PBEsol predicts that InCu<sub>4</sub>Mg (F-43m, No. 216) (on the lattice of YCu4In) has a density of states within about 0.2 eV of the Fermi level of 0.469 states/eV per atom. optB88-vdW predicts that CrB-type VB (+1.2% biaxial strain in the (100) plane) has a density of states within about 0.2 eV of the Fermi level of 0.329 states/eV per atom, a mean Fermi velocity of 3.827 10⁵ m/s, an energy relative to the unstrained cell of 4.949 meV/atom and a mean in-plane stress, positive in tension of 7.053 GPa.